Calculated properties

a-InZnO (In:Zn = 1:5), Zn atom (bonded to 4 O; 3.78 Å from the defect) at an O vacancy holding one H (charge -1; as H on metal; the missing O was bonded to 1 In and 3 Zn; nearest metals Zn at 1.7 Å, Zn at 1.9 Å, In at 2.1 Å, Zn at 2.6 Å and Zn at 2.9 Å) by HSE06 on r²SCAN geometries (remark: such values missed their lab check; a learned potential made the glass; it may ionize in a larger cell; metals trap two of the electrons, and in HSE06 such forms are almost never as stable as charge +1) -> C_Q (e²qQ/h) of ⁶⁷Zn 12.1 MHz